First-principles data

[r²SCAN+rVV10] p(2×2)-O/Ir(111) (0.25 ML, fcc hollow), Si atom (in H4NSi3; bonded to H and N, and to O and Ir of the surface) of reacted trisilylamine (split into H4NSi3 (on Ir and O) and 5 × H (on Ir)), surface coverage 0.98 nm⁻² (remark: other products may be lower): Si–H bond length = 1.48 Å, Si–N bond length = 1.81 Å, interatomic distance of the Si-O bond (adsorbate to substrate) = 1.61 Å, interatomic distance of the Si-Ir bond (adsorbate to substrate) = 2.40 Å, height h above the top non-H atom of the adsorbate-free slab = 1.0 Å
[r²SCAN] polar orthorhombic (Pca21) Hf0.5Zr0.5O2 with V on 12.5% of the cation sites and N on 6.25% of the anion sites, stress-free, one quasi-random Hf14Zr14V4O60N4 cell, lowest unconstrained path found for polarization reversal in 32 formula units (remark: not checked against measurements): energy barrier to polarisation reversal, ΔEb = 47.3 meV per formula unit
[HSE06 on r²SCAN geometries] a-InGaZnO₄ obtained at a quenching rate of 3 K ps⁻¹, O atom (bonded to 1 In, 1 Ga and 1 Zn at 1.91 to 2.13 Å), quenched sample no. 2, free of defects (remark: such values missed their lab check; a learned potential made the glass; the sign means little, as η is near 1): ¹⁷O quadrupole coupling constant (C_Q) = -2.96 MHz
[LAK on r²SCAN geometries] non-crystalline In-Ga oxide of metal composition In:Ga = 3:1, O atom (bonded to 2 In and 1 Ga; 3.44 Å from the defect) at an O vacancy (charge +2; the missing O was bonded to 4 In; nearest metals In at 2.0 Å, In at 2.2 Å, In at 2.3 Å, In at 3.0 Å and Ga at 3.2 Å) (remark: such values missed their lab check; a learned potential made the glass): ¹⁷O quadrupole coupling constant (C_Q) = -3.83 MHz
[r²SCAN+rVV10] HfCl₄/TiO₂-terminated tetragonal SrTiO₃(001) (clean), non-dissociative adsorption, θ = 0.83 nm⁻² (remark: not checked against measurements; the real surface's reconstruction is left out): adsorption energy (negative if bound) = -5.33 eV
[PBE0-D3(BJ)//ωB97X-D3(BJ)] gas-phase dissociative electron attachment e⁻ + Si(NH2)(NMe2)2 → Si(NMe2)2 + NH2⁻ (remark: not checked against measurements): Eth (thermochemical, 0 K) = 2.04 eV
[rev-vdW-DF2//r²SCAN+rVV10] amorphous Si₃N₄ film surface with NH₂ and NH site densities of 4.3 and 4.3 nm⁻², respectively, reaction [C2H3O2]* + Hf(OtBu)4 → OtBu* + [C2H3O2]Hf(OtBu)3 (Hf(OtBu)4 = tetrakis(tert-butoxo)hafnium) at a full inhibitor layer of acetic acid (bound by AcOH + NH2* → C2H3O2* + NH3; 4.3 per nm²), less one molecule per cell,, supercell area of 1.16 nm² (remark: not checked against measurements; its edge-sharing tetrahedra may be unusually reactive; one patch of a glass that a learned potential made; the slab has a lower form): reaction energy to the adsorbed products, relative to the separated reactants = -0.68 eV, reaction energy between isolated reactants and isolated products = -0.41 eV
[ωB97M-V/SMD//B3LYP-D4] the fifth transition state in the aqueous cleavage of the Si-N bond of Si(NH2)3-NHSiH3 (a cluster model of silicon nitride) by HF with H3O⁺, 3 further explicit waters, etchant at 1 mol/L, its parts already together, associative path; at this point: H transfer: Wiberg bond order (WBO) of the silicon–nitrogen bond to the leaving group = 0.47, intrinsic atomic orbital partial charge on the central silicon atom = 1.78 e, IAO partial charge of the leaving nitrogen atom = -0.94 e